Calculated properties

hybrid DFT (HSE06) run on O vacancy near the interface of monoclinic HfO₂ with its (001) face on amorphous SiO₂, site 1.7 Å inside monoclinic HfO₂, counted from interface 2, coordinated to 3 Hf (remark: one site in one model; a metastable level; this method missed its lab check) finished: trap level Et(0/-1) above EV of monoclinic HfO₂ = 5.58 eV, energy of the monoclinic HfO₂ CBM above the (0/-1) defect transition level = 0.11 eV, Fermi level above the amorphous SiO₂ VBM at which charge states 0 and -1 have equal formation energy = 6.18 eV, energy from the 0/-1 transition level up to the amorphous SiO₂ CBM = 1.29 eV, trap level Et(-1/-2) above EV of monoclinic HfO₂ = 5.55 eV, energy of the monoclinic HfO₂ CBM above the (-1/-2) defect transition level = 0.14 eV